DFT results

the second transition state in the aqueous cleavage of the Si-O bond of Si(OSiH3)2(NH2)-OSiH3 (a cluster model of silicon oxynitride) by F⁻, 3 further explicit waters, etchant at 1 mol/L, associative path; at this point: Si-O breaks
functional: B3LYP-D4/C-PCM
Si-O distance (bond to the leaving group): 2.533 Å
magnitude of the imaginary frequency: 85 cm-1

α-quartz SiO2 in P3221, As on O's site, with the pure elements as reservoirs
functional: r2SCAN with HSE06 band edges
remark: not converged with the cell's size; not checked against measurements
formation energy with Fermi level in mid gap: 7.15 eV
most stable charge with Fermi level in mid gap: 0.00 e